1. Pt (111), bare, reaction Mo(C6H6)2 → C12H11Mo* + H* (by C-H scission), 1.07 nm² cell: optB88-vdW//r2SCAN+rVV10 (remark: not checked against measurements; its electronic state is in doubt) reaction energy (from the separated reactants to the adsorbed products, with the surface annealed) -2.47 eV
2. amorphous Si3N4 with 4.3×10¹⁴ cm⁻² NH2 and 4.3×10¹⁴ cm⁻² NH, reaction N-[C3H7Cl2Si]* + MoO2Cl2 → N-MoOCl2(O[C3H7Cl2Si])* at a full inhibitor layer of trichloro(propyl)silane (bound by Si(nPr)Cl3 + H* → SiC3H7Cl2* + HCl; 2.6 per nm²), 1.16 nm² cell: r2SCAN+rVV10 (remark: not checked against measurements; its edge-sharing tetrahedra may be unusually reactive; one patch of a glass that a learned potential made; the slab has a lower form) reaction energy (from the separated reactants to the adsorbed products) -0.26 eV
3. SiH4* + Br* -> SiH3* + HBr* step on the Si-terminated tetragonal WSi2(112) slab: rev-vdW-DF2 (remark: not checked against measurements) reaction energy (each species adsorbed separately) 0.70 eV
4. 1 ML H(fcc)/Ru(0001), reaction H2 → H* + H*, 1.01 nm² cell: r2SCAN+rVV10 (remark: not checked against measurements; the product is barely a minimum) reaction energy (from the separated reactants to the adsorbed products) 0.68 eV